Calculated properties

Compound & Symmetry & Case & Method & Remark & Defect–defect interaction energy (negative if attractive) [eV] \\
\hline
SnCuY3SeS6 & P6_3, no. 173 & far pair & PET-MAD-S 1.6 (machine-learned potential) & - & -0.051 \\
Li2Cr9Si16 & P1, no. 1 & close pair & GAM & doubtful: it includes the strain energy of another functional's geometry & 0.189 \\
Au11AgNb4 & Fmm2, no. 42 & close pair & PET-OMAD-S (machine-learned potential) & - & 0.023 \\
AlTi8S9 & Cc, no. 9 & middle pair & r²SCAN+D3(BJ) & doubtful: the cell, or its vacuum, may be too small for this result & 0.082 \\
Zr4IrPt7Ag4 & C2 & far pair & optB88-vdW & doubtful: it includes the strain energy of another functional's geometry & 0.028 \\
Cu2BaRb9Sb4 & P1, no. 1 & middle pair & MS0 & doubtful: it includes the strain energy of another functional's geometry & -0.885 \\
PbRh8Ge5Si2 & P1, no. 1 & close pair & PET-MAD-S 1.6 (machine-learned potential) & doubtful: the cells may differ in a second way, such as a distortion that only some of them made, so their differences needn't come from the stated change & 0.026 \\
Mg7PTe8 & Fmm2, no. 42 & close pair & TPSS & doubtful: it includes the strain energy of another functional's geometry & -0.985 \\
Au4PbTi11 & Immm, no. 71 & close pair & EAM (force field) & - & -0.565 \\
W2Ni5Pt & P-4m2 & far pair & PET-OMat-S (machine-learned potential) & - & 0.013 \\
ScY7Si8 & Pmm2, no. 25 & middle pair & GAM & doubtful: it includes the strain energy of another functional's geometry & -0.044 \\
Mg5PbGe6O18 & C2/c & far pair & Hartree-Fock & doubtful: it includes the strain energy of another functional's geometry & -0.927 \\
Ti5MoSe8 & P1 & far pair & GFN1-xTB (tight binding) & doubtful: it includes the strain energy of another functional's geometry & 0.077 \\
K8CaSe9 & Cm & middle pair & HSE06 & doubtful: it includes the strain energy of another functional's geometry & -1.185 \\
Zr3PTe14 & P1, no. 1 & far pair & LDA & doubtful: it includes the strain energy of another functional's geometry & -0.007 \\
Al9Ga6As2P10Sb3 & C2, no. 5 & middle pair & N12 & doubtful: the reference from which the result counts may be unsound & 0.048 \\
Bi2CN17 & P1, no. 1 & far pair & LDA & doubtful: it includes the strain energy of another functional's geometry & -0.020 \\
GaZn7Ag3Sr3 & P-1, no. 2 & middle pair & HSE12s & doubtful: it includes the strain energy of another functional's geometry & 0.012 \\
Ga8Al4As2BiSb9 & Cm, no. 8 & far pair & CAM-B3LYP+SOC & doubtful: it includes the strain energy of another functional's geometry & -0.072 \\
Co7InMn4Si4 & Amm2, no. 38 & middle pair & PET-OMat-S (machine-learned potential) & - & -0.387 \\
Zn3Rb6PTe5 & P-1, no. 2 & far pair & SevenNet-l3i5 (machine-learned potential) & - & -0.004 \\
AgAu5Zn3Ga6 & P-62m & close pair & GAM & doubtful: it includes the strain energy of another functional's geometry & 0.019 \\
Al7Mn8As & I4/mmm, no. 139 & close pair & HSE06 & doubtful: it includes the strain energy of another functional's geometry & -0.390 \\
La2Ti13Se12 & P1 & close pair & r2SCAN & doubtful: the reference from which the result counts may be unsound & 0.688 \\